Simulation summary

## rock-salt LiBr (Fm-3m), (001) surface, 10.8 Å film
HSE06@PBE results
computed band gap: 6.1 eV
observed: bulk LiBr (NaCl structure, Fm-3m): band gap = 7.95 eV

## ordered Sr0.5Ca0.5H2 (100) (Pmn21), 7.5 Å thick film
optB88-vdW results
remark: doubtful: it includes the strain energy of another functional's geometry
surface energy: 0.7 J/m²

## ordered K0.5Na0.5MgF3 (P4/mmm)
r²SCAN results
lattice constant a: 3.935 Å
lattice constant c: 7.866 Å

## Nb5Te4 (001) (I4/m), 3.6 Å thick film
LDA results
density of states within about 0.2 eV of the Fermi level: 0.782 states/eV per atom

## V3RuCo2Si3 (100) (Imm2), 3.9 Å thick film
MACE-MPA-0 (machine-learned potential) results
surface energy: 1.5 J/m²

## monoclinic ZrO2 (P21/c), F substituting for O (3-fold site), 1-in-16 replacement
GGA-PBEsol results
lattice constant a: 5.158 Å
lattice constant b: 5.207 Å
lattice constant c: 5.330 Å
mean distance from the doped site to its 3 nearest neighbours: 2.200 Å
change in volume per atom: 0.701 %

## ordered Cs0.5Rb0.5SrCl3 (Amm2)
PET-MAD-S 1.6 (machine-learned potential) results
formation energy: -2.6 eV per atom

## 211 MAX phase Zr2AlC, neutral Zr vacancy defect, 32-atom host supercell
GGA-PBEsol results
density of states within about 0.4 eV of the Fermi level: 0.534 states/eV per atom

## CuZnS2 (P3m1), +2% biaxial strain in the (0001) plane
WC results
density of states within about 0.4 eV of the Fermi level: 0.510 states/eV per atom

## CuZnSe2 (R3m), In substituting for Cu, 1-in-7 replacement
SCAN results
remark: doubtful: it includes the strain energy of another functional's geometry
substitution energy: -1.7 eV

## ordered Ge0.75Si0.25 (R3m), Sb substituting for Ge (next to 1 Ge and 3 Si), 1-in-21 replacement
LDA results
computed widest gap near the Fermi level: 0.369 eV
computed gap between filled and empty levels: 0.000 eV

## CoNiCuAl3 (010) (Amm2), 8.2 Å thick film
GGA-PBEsol results
work function: 4.7 eV

## SnPtS4 (P2/m), free-standing 2D crystal, 1 monolayer
PBE+D3(BJ) results
electron affinity: 4.8 eV

## zinc-blende GaBi (110) (F-43m), 9.0 Å thick film
RPBE results
ionization potential: 3.9 eV

## Ta2NbGe6 (001) (C222), 6.8 Å thick film
r2SCAN+SOC results
density of states within about 0.2 eV of the Fermi level: 0.847 states/eV per atom

## Sc2Se2Te (R3m), P substituting for Se (3-fold site), biaxial ε_∥ = -1% on (0001), 12.5% P
PBE+D3(BJ) results
lattice constant a: 3.841 Å
lattice constant c: 28.29 Å
mean distance from the doped site to its 3 nearest neighbours: 2.485 Å
change in volume per atom: -0.837 %

## GaP (0001) (R-3m), 19.3 Å thick film
PET-MAD-S 1.6 (machine-learned potential) results
surface energy: 1.6 J/m²
observed: GaP (zinc-blende, F-43m): surface energy = 1.9 J/m² ((110) face)

## In3P2Sb (P2), neutral In interstitial, 24-atom simulation cell, with respect to the elemental phases
GGA-PBE results
formation energy: 2.1 eV

## Ag2O3 (010) (Fdd2), 9.7 Å thick film
r²SCAN results
surface energy: 1.2 J/m²

## ordered Ta0.6Nb0.4 (001) (C2/m), 5.1 Å thick film
GGA-PBE results
work function: 3.8 eV

## BiSbSeTe2, neutral Bi vacancy defect (next to 4 Se and 2 Te) in a sheet, 20-atom simulation cell, with respect to the elemental phases
GGA-PBE results
remark: doubtful
formation energy: 2.7 eV

## LiInTe2 (11-20) (P3m1), 9.0 Å thick film
PBE+D3(BJ) results
ionization potential: 5.5 eV

## costibite CoSbS (Pmn21), (100) surface, 5.4 Å film
GGA-PBEsol results
work function: 4.8 eV

## ZrVTeS7 (P1)
TPSS results
remark: doubtful: it includes the strain energy of another functional's geometry
energy of mixing from ZrVTe8 and ZrVS8 in the P422 structure: 14.38 meV/atom